Simulation summary

crystal & symmetry & case & experiment & method & remark & calculated band-gap energy [eV] \\
\hline
BaSSe & Cc & - & - & PBE0@PBE & - & 2.60 \\
AlGa$_{2}$InN$_{3}$P & Pm & -1% isotropic strain within the (001) plane & - & r2SCAN+rVV10 & doubtful: the gap is so narrow that the bands may be crossed or inverted & 0.04 \\
Ga2BAs3 & P3m1 & - & - & HSE06 & - & 0.83 \\
Sn3GeSe4 & Pm & -1% biaxial strain in the (001) plane & - & r2SCAN+rVV10 & - & 0.61 \\
BeSiZr & P6$_{3}$/mmc & - & - & HSEsol & - & 0.00 \\
Na2TiMoO6 & R3 & - & - & LAK & - & 2.43 \\
CGe$_{2}$PbSi$_{2}$ & P3m1 & +1.6% isotropic strain within the (0001) plane & - & LDA & - & 0.00 \\
N$_{5}$V$_{3}$ & Cmcm & in the Ta$_{3}$N$_{5}$ lattice & - & PBEsol & - & 0.00 \\
ordered SrZr$_{0.5}$Hf$_{0.5}$O$_{3}$ & P4/mmm & 8 GPa & - & HSE06@PBE & - & 5.44 \\
AgZr$_{2}$ & Cmcm & - & - & PBEsol & - & 0.00 \\
rock-salt CHf & - & -1.6% isotropic strain within the (001) plane & - & LDA & - & 0.00 \\
ordered Ga$_{0.5}$Al$_{0.5}$N & Pmn2$_{1}$ & +3% isotropic strain within the (100) plane & - & PBEsol & - & 2.32 \\
ordered In$_{0.5}$Ga$_{0.5}$P & P3m1 & +1.2% isotropic strain within the (0001) plane & unstrained In0.5Ga0.5P (phase not stated): band gap 1.8 eV & HSE06@PBE & - & 1.27 \\
ordered Ga$_{0.75}$Al$_{0.25}$Sb & P3m1 & under +1.5% shear between [1$\bar{1}$00] and [11$\bar{2}$0] & - & revPBE & doubtful: the gap is so narrow that the bands may be crossed or inverted & 0.12 \\
BaSrRu2O6 & Imm2 & +3% uniaxial strain along [010], other dimensions held & - & AM05 & - & 0.00 \\
GeSiP2 & P3m1 & - & - & HSE06 & - & 1.61 \\